Calculated properties

| Formula | Space group | Case | Theory | Remark | Lowest principal value of the elastic dipole (positive if it expands the crystal) (charge -1, Fermi level at the valence band top) [eV] | Middle principal value of the elastic dipole (positive if it expands the crystal) (charge -1, Fermi level at the valence band top) [eV] | Highest principal value of the elastic dipole (positive if it expands the crystal) (charge -1, Fermi level at the valence band top) [eV] |
|---|---|---|---|---|---|---|---|
| wurtzite AlN | P63mc | O on N's site next to Y on Al's site, in its lowest form at each charge | r2SCAN | not checked against measurements | 14.8 | 27.6 | 28.8 |